HSE06 hybrid DFT predicts that As on Si's site next to N on C's site in 4H-SiC (P63mc) (4H polytype, charge +1, spin 1/2, on the hexagonal site of C and the quasi-cubic site of Si, about Cs symmetry, nucleus: C with 3 Si at 1.88 to 1.90 Å and 1 As at 1.92 Å, 1.92 Å from the atom with the most spin) has an A_iso(¹³C) of 11.6 MHz, a ¹³C anisotropic hyperfine parameter b (A∥ = a + 2b) of 6.04 MHz, a Voronoi spin population of the atom of 0.059 electrons, an integrated s spin density inside the atomic PAW sphere of 0.002 electrons and a site-projected net spin of p character (PAW sphere) of 0.025 electrons.